4H-SiC (P6₃mc), phosphorus–carbon complex (P_C–Cᵢ), hexagonal C site, spin moment 0 μB in charge state +3 and 1 μB in charge state +2, metastable in charge state +2 by r2SCAN + one-dimensional multiphonon theory with HSE06 coupling (remark: it has rearranged away from the named sites; the pair isn't bound at some charges; the repulsion is overstated; depends on where the coupling is taken; such values missed their lab check badly, and real capture can be far faster) -> direct multiphonon capture cross-section at 300 K (hole capture at charge +2) 6.7e-21 cm²
GaN, boron–vacancy complex (BGa–VN), M_tot = 1 μ_B at q = +2, M_tot = 0 μ_B at q = +1, metastable state at q = +1 by HSE06 + one-dimensional multiphonon theory (remark: one charge is never the lowest (negative U); such values missed their lab check badly, and real capture can be far faster) -> direct multiphonon capture cross-section at 300 K (hole capture at charge +1) 7.1e-18 cm², direct multiphonon capture cross-section at 150 K (hole capture at charge +1) 1.5e-18 cm², direct multiphonon capture cross-section at 450 K (hole capture at charge +1) 1.3e-17 cm², direct multiphonon capture coefficient at 300 K (hole capture at charge +1) 7.1e-11 cm³/s, activation energy of the capture cross-section near 300 K (hole capture at charge +1) 0.05 eV
diamond cubic Si (Fd-3m), B on Si's site next to Ga on Si's site, net spin 0 μB at charge 0 and 1 μB at charge -1 by DD-r2SCAN + one-dimensional multiphonon theory with HSE06 coupling (remark: the spin is unsure; from an extrapolated curve; near or past the s-wave limit, so it only shows fast capture; such values missed their lab check badly, and real capture can be far faster) -> direct multiphonon capture cross-section at 300 K (hole capture at charge -1) 1.4e-12 cm²